m-zirconia, silicon dopant on a zirconium site, charge -1, C1 symmetry, local vibrational mode: the highest of 2, mainly a stretch of O-Si; r²SCAN (remark: its lab check passed, but had no case like this); harmonic vibrational frequency: 868 cm⁻¹; harmonic LVM frequency ω with ³⁰Si instead of ²⁸Si as the defect Si atom: 863 cm⁻¹; harmonic vibrational frequency with ¹⁸O substituted for ¹⁶O at an O site 1.66 Å from the defect Si atom: 835 cm⁻¹
bare (110) face of InP, surface P atom (bonded to 3 In, and to Si of the adsorbate; 0.4 Å below the adsorbate-free surface's top heavy atom) beside reacted SiH2I2 (split into H2ISi (on In and P) and I (on In)), surface coverage 0.68 nm⁻²; r2SCAN on r2SCAN+rVV10 geometries (remark: other products may be lower); ground-state Bader charge of P: -1.20 e; QTAIM charge of P in the presence of the core hole, including the hole's charge: -1.13 e
gas-phase ligand metathesis Ir(acac)(CO)2 + TiCl4 → IrCl(CO)2 + Ti(acac)Cl3, acac: acetylacetonate; PBE0-D3(BJ)//ωB97X-D3(BJ) (remark: not checked against measurements); enthalpy change at 298 K from the separated reactants to the singlet activated complex of step 2 of 2: -36.2 kJ mol⁻¹
Ga-O bond breaking by H2O2(aq), without O-O scission, in Ga2O3 modeled as a Ga(OH)F(H2O)-OGa(OH)2(H2O) cluster, 3 additional explicit waters, etchant concentration 1 mol/L, via initial coordination of the entering group to the metal; ωB97M-V/C-PCM//B3LYP-D4 (remark: this method missed its lab check; the metal has fewer neighbors than in many solids, so may react far more easily than its film; the metal may hold too few waters; ωB97M-V's barriers on metals are below measured ones; forms with a further bridge, which can be much lower, were left out); log10 k (Eyring, per bond, k in s⁻¹, 25 °C, 1 M etchant): 5.2
OH adsorbed on bare anatase TiO2(001), coverage 0.78 per nm², intact; ωB97M-V//r2SCAN+rVV10 (remark: not checked against measurements; the real surface's reconstruction is left out; the surface is metastable, as it has a lower form; a bond of the surface opens); adsorption energy, defined as E(adsorbate/surface) − E(surface) − E(free adsorbate): -2.22 eV
orthorhombic ZrSi2 (zirconium disilicide) in Cmcm, #63, vacancy-assisted lithium migration, replacing Si, paired with a vacancy on the Si sublattice, axis lengths c < a < b, element-rich limits from the pure elements or spontaneous vacancy formation, ignoring other compounds; r²SCAN (remark: this method missed its lab check; diffusion in real samples may be far faster); Ea for diffusion, equilibrium cv, Zr-rich: 1.44 eV; Ea for diffusion, equilibrium cv, Si-rich: 2.23 eV
tetragonal HfSiO4 (hafnium silicate) in I4_1/amd, #141, silicon on the hafnium site, total magnetic moment 0 μB for q = 0 and 1 μB for q = -1; HISS (remark: such values missed their lab check); Eem for electron capture at q = 0 (vertical, if radiative): 0.14 eV; vertical optical transition energy for electron ionization at q = -1: 4.87 eV; vertical emission energy for recombination of a valence band hole with the defect in charge state -1: 3.33 eV; vertical photoionisation energy for hole release from charge state 0: 8.06 eV
the reaction Cu(hfac)(cod)* → Cu(hfac)* + cod* on Al-terminated θ-CuAl2(001) precovered with 13.7 H per nm², 1.83 nm² cell, cod: 1,5-cyclooctadiene, hfac: hexafluoroacetylacetonate; harmonic transition-state theory on rev-vdW-DF2 (remark: this method missed its lab check on clean surfaces' barriers; the surface itself rearranges; the layer rearranges into a higher form than its reference, and a lower one may exist; an adsorbed state may be short-lived; it may split as it lands; the barrier may be too high, as the path starts above the reactants' lowest state; may include a further rebuilding of the surface; the path may rise further; only an estimate, as no saddle converged; may be too fast, as any rise to the separated fragments isn't counted; further bonds break past the saddle); log10 of the rate constant of the forward reaction in s⁻¹ at 200 °C: 1.4; log10 of the rate constant of the forward reaction in s⁻¹ at 300 °C: 3.4; log10 of the rate constant of the forward reaction in s⁻¹ at 400 °C: 4.8
buckled-dimer Si0.5Ge0.5(100)p(2×2) surface without adsorbates, C atom (in C9H17HfN2; bonded to H, 2 C and Hf; one of 5 alike) of reacted HfCp(NMe2)3 (split into C9H17HfN2 (on Ge) and C2H6N (on Si)), surface coverage 0.82 nm⁻²; HSE06 ΔSCF on r2SCAN+rVV10 geometries (remark: its lab check passed, but had no case like this; one random arrangement of the alloy; other products may be lower); EB(C 1s) (adsorbate-free surface E_vac = 0, calibrated to one experimental line): 289.88 eV
hydrogenated amorphous silicon carbide (SiC:H) with 42% H (modelled as Si40C44H60), reaction Si-CH3 + HBr → Si-Br + CH4 of one molecule with one Si-CH3 bond, at one 1.89 Å bond picked as typical, with the attacked Si bonded to 3 C and 1 Si, and the leaving C to 3 H and 1 Si at angles of 107°, 107° and 119° to the bond; r2SCAN+rVV10 (remark: the glass is a bond-switching model; the highest of 2 saddles); computed supercell bandgap at the Γ point in the transition state: 2.47 eV
cubic In3AlAs4 in P-43m, #215, vanadium dopant on an aluminum site, ordered phase of the alloy; r2SCAN+rVV10; QTAIM charge of the V atom with the defect in the +1 charge state: 1.28 e; QTAIM charge of the V atom with the defect in the 0 charge state: 1.25 e
adsorbate-free Cu (111) facet, Ti atom (in C4H12N2Ti; bonded to 2 N, and to 4 Cu of the surface) of the adsorbed product of the step Ti(NMe2)3* → Ti(NMe2)2* + NMe2* (earlier: Ti(NMe2)4 dissociates at its bond to NMe2), surface coverage 1.14 nm⁻²; r2SCAN on r2SCAN+rVV10 geometries (remark: the product may have lower forms); ground-state Bader charge of Ti: 1.70 e; QTAIM charge of Ti in the presence of the core hole, including the hole's charge: 1.29 e; extra electrons in the adsorbate's Bader volumes with the core hole relative to the ground state (overestimate of charge transfer): 1.21
initially adsorbate-free Al(111) slab with O added at an areal density of 1.2 nm⁻², recoil ejection of AlO from the surface, outward-normal kick to the whole AlO group incl. shared ligands, 9 Al-Al and 2 O-Al bonds to the surface, Al 0.76 Å below the highest atom, 0.83 nm² cell, 0 K, single trajectory at 11.1 eV recoil; r2SCAN molecular dynamics; maximum atomic displacement in the slab as the AlO clears the surface: 1.02 Å
the gas-phase ion-pair formation e⁻ + CHF2CF2CHF2 → CHF2CFCHF2⁺ + F⁻ + e⁻, parent molecule: 1,1,2,2,3,3-hexafluoropropane; CCSD(T)//ωB97X-D3(BJ) (remark: not checked against measurements); minimum energy thermochemically required for the reaction at 0 K: 11.11 eV
CH3CH(CH3)OH* → CH3CH(CH3)O* + H* on Cp-precovered Ir(111) (1.9 Cp/nm²), supercell area of 1.61 nm²; harmonic transition-state theory on r2SCAN+rVV10//rev-vdW-DF2 (remark: the same calculation in rev-vdW-DF2 missed its lab check on clean surfaces' barriers; the layer has a lower arrangement that the search missed; may be too fast, as any rise to the separated fragments isn't counted); log10 of the rate constant of the forward reaction in s⁻¹ at 200 °C: 7.3; log10 of the rate constant of the forward reaction in s⁻¹ at 300 °C: 8.2; log10 of the rate constant of the forward reaction in s⁻¹ at 400 °C: 8.8
the gas-phase dissociative ionization e⁻ + Ni(MeCp)H → NiH⁺ + MeCp + 2 e⁻; CCSD(T)//ωB97X-D3(BJ) (remark: not checked against measurements); minimum energy thermochemically required for the reaction at 0 K: 11.70 eV
Ge(100)-(2×1), with one H on each dimer atom, recoil ejection of Ge from the surface, kick along the outward normal to the Ge atom, which has 4 Ge-Ge bonds to the surface and lies 2.72 Å below the highest atom, 1.28 nm² cell at 0 K; r²SCAN; average Ge-Ge bond length to the surface before the kick: 2.46 Å
substitutional N on the O site near the interface of Al2O3 on Al0.25Ga0.75N(0001), amorphous Al2O3 on Al0.25Ga0.75N(000-1) (N face), interface no. 2, 1.1 Å from the interface into the Al2O3, site with 3 Al nearest neighbours; HSE06 (remark: one site in one model; this method missed its lab check); vertical trap level above EV of Al0.25Ga0.75N, charge state 0 → -1: 3.15 eV; E_rel (q: 0 → -1, after the vertical transition): 0.99 eV; vertical trap level above EV of Al0.25Ga0.75N, charge state -1 → 0: 1.20 eV; E_rel (q: -1 → 0, after the vertical transition): 0.95 eV; mass-weighted displacement ΔQ between charge states 0 and -1: 1.4 amu^½ Å
gas-phase reaction Mo(cyclo[CH2CHCHCHCHCHCH])(CO)2 + Si(OH)(OSiH3)3 → MoH(OSi(OSiH3)3)(cyclo[CH2CHCHCHCHCHCH])(CO)2, second reactant: a molecular model of a lone silanol; surface modeled: silica; PBE0-D3(BJ)//ωB97X-D3(BJ) (remark: not checked against measurements; the path may end in a higher isomer of the product); enthalpy change of the reaction at 298 K: -75.0 kJ mol⁻¹
gaseous TiCl3(NEt2), name: trichloro(diethylamido)titanium; binary-encounter-Bethe (BEB) theory on G0W0 levels//ωB97X-D3(BJ) (remark: not checked against measurements); electron-impact total ionization cross section (TICS) at 10 eV: 0.0413 Å²; electron-impact total ionization cross section (TICS) at 12 eV: 0.479 Å²; electron-impact total ionization cross section (TICS) at 15 eV: 3.59 Å²; electron-impact total ionization cross section (TICS) at 20 eV: 9.98 Å²; electron-impact total ionization cross section (TICS) at 30 eV: 18.9 Å²; electron-impact total ionization cross section (TICS) at 50 eV: 26.0 Å²
Ge–Ge bond scission in GeH(GeH3)2-GeH3 (Ge cluster model) by aqueous HF2⁻ in the presence of NH4⁺, adduct-free direct pathway, 1 M etchant as a preformed complex, 3 added explicit waters; r2SCAN-D4/SMD//B3LYP-D4 (remark: this method missed its lab check; the change with temperature is unreliable; rough, as its top isn't a saddle; ωB97M-V's barriers for Ge and SiGe are far above those from measured etch rates); log10 of the reaction rate per bond in 1/s from the Eyring equation at 80 °C with the preassociated etchant complex at 1 M: -11.8
decomposition of Zr(CH3O)(CH3)* to Zr(CH3)* + CH3O* on D0₂₃-structured (I4/mmm) ZrAl3(110) with Al termination; harmonic transition-state theory on rev-vdW-DF2 (remark: this method missed its lab check on barriers); log10 of the rate constant of the forward reaction in s⁻¹ at 200 °C: -0.2; log10 of the rate constant of the forward reaction in s⁻¹ at 300 °C: 1.9; log10 of the rate constant of the forward reaction in s⁻¹ at 400 °C: 3.4; log10 of the backward rate constant in site⁻¹ s⁻¹ at 300 °C and unit coverages: 4.2
Pmc2₁ MgZnO2 with an H-for-O substitution level of 1.56% (6.6×10²⁰ cm⁻³), ordered alloy, periodic array of neutral dopants, site beside 2 Mg and 2 Zn, at the undoped r2SCAN lattice, site symmetry m, no spin-orbit coupling; LAK on r2SCAN geometries (remark: not checked against measurements; another form is close in energy, and other methods may prefer it); EF relative to the CB edge (undoped host, equal number of excess electrons, jellium countercharge): 0.741 eV
bond-breaking step SiH4* → SiH3* + H* on silicon-precovered molybdenum (321), 5.4 Si nm⁻², supercell area of 1.11 nm²; r2SCAN+rVV10//rev-vdW-DF2 (remark: the same calculation in rev-vdW-DF2 missed its lab check on clean surfaces' barriers; an adsorbed state may be short-lived; it may split as it lands); activation energy (Ea) relative to the adsorbed reactant state: 0.01 eV